{"formula": "trigonal KBiPdCl6", "sg": "P312, #149", "xc": "r²SCAN+rVV10", "ΔE_hull [meV per atom]": 64, "atomisation energy per atom [eV/atom]": 3.02, "crystal density [g cm⁻³]": 3.57, "E_form (SOC) [eV/atom]": -1.214}